DFT results

At the HSE06@PBE level, ordered Mg0.5Zn0.5Se (space group R-3m) (ε_[0001] = -2.4%, uniaxial) shows a calculated minimum direct energy gap of 1.439 eV.
At the PW91 level, GaYN2 (space group P-4m2) ((110) in-plane biaxial strain of +1.5%) shows a calculated minimum direct energy gap of 1.599 eV.
According to HSE06@PBE, rock-salt lithium chloride (space group Fm-3m) ((110) in-plane biaxial strain of -3%) has a calculated minimum direct energy gap of 7.848 eV. In the lab, unstrained LiCl (rock salt, Fm-3m) shows a band gap of 9.4 eV (mostly low-temperature values).
At the RPBE level, cubic zinc monoselenide ((111) in-plane biaxial strain of -1%) shows a calculated minimum direct energy gap of 1.226 eV. Experimentally, unstrained ZnSe (zincblende, F-43m) has a band gap of 2.7 eV (298 K).
According to HSE06@PBE, cristobalite-type boron orthophosphate ((100) in-plane biaxial strain of +1%) has a calculated minimum direct energy gap of 9.626 eV.
According to r2SCAN+rVV10, InAl2N3 (space group P3m1) has a calculated minimum direct energy gap of 1.581 eV.
At the PBEsol+D3 level, rutile zinc(II) fluoride (space group P42/mnm) ((001) in-plane biaxial strain of +2%) shows a calculated minimum direct energy gap of 3.908 eV. Experimentally, unstrained ZnF2 (P42/mnm) has a band gap of 7.0 eV.
At the GW (G₀W₀@PBE) level, trimagnesium diantimonide (space group P-3m1) shows a calculated minimum direct energy gap of 1.680 eV.